First-principles data

gas-phase dissociative electron attachment e⁻ + TiCl3(NHMe) → TiCl2(NHMe) + Cl⁻ by r2SCAN-D4//ωB97X-D3(BJ) (remark: not checked against measurements) → thermodynamic threshold (T = 0 K) 0.78 eV
gas-phase dissociative ionization e⁻ + MoCpMe2 → MoCpMe + CH3⁺ + 2 e⁻ by ωB97M-V//ωB97X-D3(BJ) (remark: not checked against measurements; a ground state's spin is unsure) → thermodynamic threshold (T = 0 K) 12.10 eV